1. the gas-phase dissociative ionization e⁻ + SiH3(SH) → SiH3 + SH⁺ + 2 e⁻: r2SCAN-D4//ωB97X-D3(BJ) (remark: not checked against measurements) 0 K thermochemical threshold energy 13.93 eV
2. H-terminated 4H-SiC(0001) (one H per surface Si atom), band of the umbrella of CH3 bonded to Si (3 modes per cell) at the reacting site after the step Si-H* + SiMe3(NMe2) → Si-SiMe3* + HNMe2, cell area 1.0 nm²: r2SCAN+rVV10 (remark: not checked against measurements; the product may have lower forms) infrared intensity per cell for polarization perpendicular to the surface 7.7 km/mol
3. cubic C (space group Fd-3m), interstitial N atom, charge 0, 1 unpaired e⁻, defect conc. 1E20/cm³: HSE06 (partly with r2SCAN force constants) + T-matrix and Boltzmann transport (remark: the same calculation in r2SCAN missed its lab check; leaves out scattering by the defect's spin or reorientation; from a small supercell, whose images affect the defect strongly) lattice thermal conductivity at 300 K with defect scattering from force-constant changes only (defect mass neglected) 1120 W/(m K)
4. gas-phase dissociation MoCl4(PMe3) → MoCl4 + PMe3: PBE0-D3(BJ)//ωB97X-D3(BJ) (remark: not checked against measurements) bond dissociation energy at 0 K 1.53 eV
5. the aqueous equilibrium [Cu(C5H7O2)(H2O)] ⇌ [Cu(C5H7O2)(OH)]⁻ + H⁺, ligand, in any protonation state: acetylacetonate: r2SCAN-D4/SMD//B3LYP-D4 with no outer waters and a literature proton hydration energy (remark: the same calculation in ωB97M-V/SMD missed its lab check; the method's mean absolute error on like measurements is 4.0 log units) acidity constant pK_a at 25 °C 11.0
6. amorphous multicomponent oxide with In, Ga and Zn cations in a mole ratio of 1:2:1, O atom (bonded to 2 Ga and 1 Zn at 1.80 to 1.95 Å), sample 3, generated by quenching, no defect introduced: r²SCAN (remark: such values missed their lab check; a learned potential made the glass) oxygen-17 quadrupolar coupling C_Q 5.19 MHz, electric-field-gradient (EFG) asymmetry η 0.30
7. clean W(110), Si atom (in C2H6Si; bonded to 2 C, and to 3 W of the surface) of the adsorbed product of the step SiMe3* → SiMe2* + Me* (earlier: SiMe3(NMe2) dissociates at its bond to NMe2), adsorbed at a surface density of 0.88 × 10¹⁴ per cm²: r2SCAN ΔSCF on r2SCAN+rVV10 geometries (remark: not checked against measurements; the product may have lower forms) core-level Si 2p3/2 binding-energy shift (relative to Si bonded to N and 3 C in gaseous SiMe3(NMe2), after adding the adsorbate-free surface's work function) -1.61 eV, initial-state part of the Si 2p3/2 shift (relative to Si bonded to N and 3 C in gaseous SiMe3(NMe2), after adding the adsorbate-free surface's work function) 1.65 eV, final-state (screening) part of the Si 2p3/2 shift (relative to Si bonded to N and 3 C in gaseous SiMe3(NMe2), after adding the adsorbate-free surface's work function) -3.26 eV
8. gas-phase dissociation Bi(OMe)3⁺ → Bi(OMe)2 + OCH3⁺ (rearranged): ωB97M-V//ωB97X-D3(BJ) (remark: not checked against measurements) D(0 K) 1.05 eV
9. elementary step Al(N(CH3)2)3* + RuCl2(CO)3* → Al(N(CH3)2)3Cl* + RuCl(CO)3* over RuAl(100) with Al termination: optB88-vdW//rev-vdW-DF2 (remark: this method puts whole depositions too far uphill) energy change of the surface reaction, each species adsorbed on its own -0.79 eV
10. tetragonal Ti$_{2}$CN (space group I4$_{1}$/amd), vacancy-assisted Co migration, ordered alloy, substitutional on the Ti site, paired with a Ti vacancy: r²SCAN (remark: this method missed its lab check) activation energy for diffusion with a frozen-in vacancy concentration 3.53 eV
11. Si$_{0.75}$Ge$_{0.25}$(001)-(2×1) with H background coverage around the reaction site, fully strained to Si (−1.0%), reaction SiHCl3(g) → SiHCl2* + Cl* (dissociative adsorption) at the two atoms of one dimer (bare Si and bare Si), 2.36 nm² surface cell: rev-vdW-DF2//r2SCAN+rVV10 (remark: not checked against measurements; one random arrangement of the alloy) adsorption energy prior to reaction, negative for binding -0.35 eV, energy of reaction, from isolated reactants to product -2.22 eV
12. nitrided 4H-SiC(11-20)/SiO$_{2}$ stack, Si atom (bonded to 4 O at 1.58 to 1.61 Å; 2.0 Å into the amorphous SiO2 from the interface) in a stack: r2SCAN ΔSCF on HSE06 geometries (remark: atoms' shifts narrowly missed their lab check; one small model of the interface; the frozen core made Si's shifts 12% too large in test molecules; includes this model's interface dipole) Si 2p core-level shift with respect to the mean binding energy in the 4H-SiC interior 2.30 eV